DFT results

## Si dangling bond (backed by two O and one Si) with added S near the interface of SiO2 on Si(001) (model 2), a-SiO₂ side of interface 1, d = 0.9 Å
HISS results
remark: one site in one model; a lower structure may be missing; the passivant also bonds to other atoms; includes a wider rearrangement of the stack; its rebonding leaves an atom further out short of a bond; the same calculation in HSE06 missed its lab check
ε(0/-1) − E_VBM, Si: 0.60 eV